DFT results

At the r2SCAN+D4 level, P4O3S6(10-1) [P21/m] shows a surface energy of 0.13 J/m2.
According to r2SCAN meta-GGA, 1212-type Cu2YSr2TlO7 has an energy of formation of -2.10 eV/atom.